lithium magnesium aluminum hydride (LiMgAlH6) (space group P321, trigonal) by a fit to the RPA's screening (on r2SCAN's bands) → screening wavenumber 1.19 Å⁻¹
magnesium lead phosphide (Mg2PbP2) (space group P-3m1, trigonal) by a fit to the RPA's screening (on r2SCAN's bands) → screening wavenumber 1.17 Å⁻¹
ilmenite magnesium metastannate by a fit to the RPA's screening (on r2SCAN's bands) → screening wavenumber 1.44 Å⁻¹
CaSO4 (space group I41/amd) by a fit to the RPA's screening (on r2SCAN's bands) → screening wavenumber 1.48 Å⁻¹
CsPbAs (space group P63mc) by a fit to the RPA's screening (on r2SCAN's bands) → screening wavenumber 1.10 Å⁻¹
TlInBrCl (space group P2_1/m, monoclinic) by a fit to the RPA's screening (on r2SCAN's bands) → screening wavenumber 1.16 Å⁻¹
Ca3C3Cl2 (space group C2/m, monoclinic) by a fit to the RPA's screening (on r2SCAN's bands) → screening wavenumber 1.30 Å⁻¹
NaLiAl2Te4 (space group I-4) by a fit to the RPA's screening (on r2SCAN's bands) → screening wavenumber 1.10 Å⁻¹
Y3O3BrCl2 (space group Cmme, orthorhombic) by a fit to the RPA's screening (on r2SCAN's bands) → screening wavenumber 1.36 Å⁻¹
sodium cadmium phosphide (NaCd4P3) (space group R-3m, rhombohedral) by a fit to the RPA's screening (on r2SCAN's bands) → screening wavenumber 1.20 Å⁻¹
KLiCd3S4 (space group R3m) by a fit to the RPA's screening (on r2SCAN's bands) → screening wavenumber 1.23 Å⁻¹
Tl3AsS3 (space group R3m, rhombohedral) by a fit to the RPA's screening (on r2SCAN's bands) → screening wavenumber 1.20 Å⁻¹
barium silver arsenide (BaAgAs) (space group P6_3/mmc, hexagonal) by a fit to the RPA's screening (on r2SCAN's bands) → screening wavenumber 1.21 Å⁻¹
GeCl2 (space group Fdd2) by a fit to the RPA's screening (on r2SCAN's bands) → screening wavenumber 1.20 Å⁻¹
cesium thallium iodide (CsTl4I5) (space group P4/mmm, tetragonal) by a fit to the RPA's screening (on r2SCAN's bands) → screening wavenumber 1.15 Å⁻¹
chalcopyrite-type ZGP by a fit to the RPA's screening (on r2SCAN's bands) → screening wavenumber 1.25 Å⁻¹
barium gallium tin hydride (Ba3GaSnH5) (space group R3m, rhombohedral) by a fit to the RPA's screening (on r2SCAN's bands) → screening wavenumber 1.12 Å⁻¹
black orthorhombic cesium lead triiodide by a fit to the RPA's screening (on r2SCAN's bands) → screening wavenumber 1.07 Å⁻¹
LiF (lithium fluoride) by a fit to the RPA's screening (on r2SCAN's bands) → screening wavenumber 1.51 Å⁻¹
Al3PSe3 (space group C2221) by a fit to the RPA's screening (on r2SCAN's bands) → screening wavenumber 1.19 Å⁻¹
silver gold sulfide (AgAuS) (space group P2_1/m, monoclinic) by a fit to the RPA's screening (on r2SCAN's bands) → screening wavenumber 1.29 Å⁻¹
K3SeS2 (space group P31m, trigonal) by a fit to the RPA's screening (on r2SCAN's bands) → screening wavenumber 1.19 Å⁻¹
LiHSO4 (lithium hydrogen sulfate) (space group P1, triclinic) by a fit to the RPA's screening (on r2SCAN's bands) → screening wavenumber 1.37 Å⁻¹
K2MgCdBr6 (space group P21/m) by a fit to the RPA's screening (on r2SCAN's bands) → screening wavenumber 1.21 Å⁻¹